Simulation summary

The (110) surface of AlTaO4 (C2/m) (10.9 Å film) was studied in PBE0@PBE, where its electron affinity equals 2.24 eV. Within PBE+D3(BJ), the monoclinic Hg5SeTe4 (010) surface (Cm, #8) (9.1 Å thick film) is found to have an electron affinity of 3.95 eV. Within rev-vdW-DF2, a sheet of Sn2PtS2Se4 (Cm) (1 layer) is found to have an electron affinity of 4.88 eV. Within WC, the (010) surface of Ge5Si (Imm2) (6.1 Å film, hydrogen-capped) is found to have an electron affinity of 3.36 eV. A 2D form of monoclinic Bi2Sb2Se3Te3 (Cm, #8) (1 monolayer) was studied in DFT-PBEsol (remark: doubtful), where its electron affinity equals 4.84 eV. Within DFT (LDA), the cubic aluminum nitride (110) surface (Fm-3m, #225) (11.5 Å thick film) is found to have an electron affinity of 3.56 eV. Experimentally, AlN (P63mc) has an electron affinity of 1.9 eV. A sheet of SnPtSe4 (P2/m) (2 layers) was studied in DFT (LDA), where its electron affinity equals 4.87 eV. Within DFT-PBE, the α-cristobalite silicon dioxide (100) surface (P41212, #92) (4.9 Å thick film) is found to have an electron affinity of 2.93 eV. As measured, SiO2 (amorphous) has an electron affinity of 0.9 eV (300 K, approximate). Within DFT-PBE, the orthorhombic In2GaP2As (010) surface (Imm2, #44) (8.3 Å thick film) is found to have an electron affinity of 4.07 eV. the trigonal SnSi2Ge3 (11-20) surface (P3m1, #156) (8.0 Å thick hydrogen-passivated film) was studied in hybrid DFT (HSE06), where its electron affinity equals 3.12 eV. A 2D form of rhombohedral InGaS2 (R3m, #160) (1 monolayer) was studied in HSE06@PBE (remark: doubtful), where its electron affinity equals 4.25 eV. A 2D form of trigonal Mg2H2O3 (P-3m1, #164) (2-layer) was studied in optB88-vdW, where its electron affinity equals 0.71 eV. Within revPBE, the (001) surface of Te11Se (C2) (5.9 Å film) is found to have an electron affinity of 3.69 eV. the orthorhombic magnesium orthostannate (100) surface (Pbam, #55) (13.0 Å thick film) was studied in DFT (r2SCAN), where its electron affinity equals 4.45 eV. the rhombohedral digallium triselenide (0001) surface (R-3c, #167) (8.8 Å thick film) was studied in DFT-PBEsol, where its electron affinity equals 5.45 eV. Within PBE+D3(BJ), the orthorhombic LiBiI4 (110) surface (Imma, #74) (12.5 Å thick film) is found to have an electron affinity of 4.29 eV.